{"formula": "Si4O5N2 (amorphous)", "case": "reaction Si-N + HCl → Si-Cl + H-N of one molecule with one Si-N bond, at one 1.62 Å bond picked for a low transition state, with the attacked Si bonded to 4 N, and the leaving N to 2 Si at an angle of 142° to the bond", "xc": "PBE0-D3(BJ) on r2SCAN+rVV10 geometries", "remark": "a learned potential made the glass; the attacked bond doesn't fully break", "calculated gamma-point energy gap of the simulation cell at the TS geometry [eV]": 6.26, "calculated cell bandgap at the Γ point after the reaction [eV]": 6.41}
{"formula": "hydroxylated (001) surface of monoclinic ZrO2 with 7.5 bridging OH groups per nm²", "case": "band of the bend of OH bonded to two Zr (mixed with the antisymmetric Zr-O stretch of OH bonded to two Zr; the 4th highest in wavenumber of 4 such; one mode per cell) at the reacting site after the step O-H* + HfCl4 → O-HfCl3* + HCl, 1.1 nm² cell", "xc": "r2SCAN+rVV10", "remark": "the product may have lower forms; less sure, as it couples to atoms that were held", "relative weight of the specified vibration in the band [%]": 44}